First-principles data

NbWGeSi3 (No. 99) by PBEsol => density of states within about 0.4 eV of the Fermi energy 0.254 states/eV per atom
Be12Fe (No. 139), neutral antisite Fe on the Be sublattice (12-fold site), supercell of 52 atoms by HSE06 => density of states within about 0.4 eV of the Fermi energy 0.142 states/eV per atom, spin polarisation near the Fermi level -13.65 %, total spin moment per cell 10.39 μ_B, maximum local spin moment 2.903 μ_B
YRh4Si2 (P42/mnm), As substituting for Si, 1 in 8 by HSE06 => density of states within about 0.4 eV of the Fermi energy 0.405 states/eV per atom
TiMoNi2Al4 (No. 25), Mn-for-Mo substitution, substituted fraction x = 1/4 by r2SCAN+rVV10 => density of states within about 0.4 eV of the Fermi energy 0.590 states/eV per atom, spin polarisation near the Fermi level 7.92 %, total spin moment per cell 5.271 μ_B, maximum local spin moment 3.349 μ_B